Simulation summary

SOGGA11 predicts that a neutral Se vacancy (site 1 of 3) in Ga2Se3 in C2/m (30-atom cell, Ga-rich) (remark: doubtful: it includes the strain energy of another functional's geometry) has a ΔEf of 0.96 eV.
SG4 predicts that a film, in (100) orientation, of ZnCu2Au (about 8 Å thick, with Hg for the outermost Au) (remark: doubtful) has a density of states within about 0.2 eV of the Fermi energy of 0.281 states/eV per atom.